DFT results

When a neutral Cu interstitial in CrAs2 (space group Pnn2) (36-atom cell) is calculated with r2SCAN (remark: doubtful), the net μ_spin per cell is 0.434 μB and the largest atomic spin magnetic moment is 2.644 μB.

When the (010) surface of Cs2NaVO4 (space group P21/m) (12.3 Å film) is calculated with PBEsol, the ionization potential (IP) is 5.18 eV.

We ran rev-vdW-DF2 on a neutral Al monovacancy in ZrRuAl (space group P31m, no. 157) (27-atom supercell, elemental reference states) (remark: doubtful: it includes the strain energy of another functional's geometry) and found that its E_form is 2.75 eV.

We ran PBEsol on a film, in (11-20) orientation, of YIr2O6 (thickness: approx. 10 Å, indexing: ordered cell) (remark: not the ground state) and found that its electronic DOS in a window of about ±0.2 eV centered on the Fermi energy is 0.449 states/eV per atom and its largest atomic spin magnetic moment is 0.000 μB.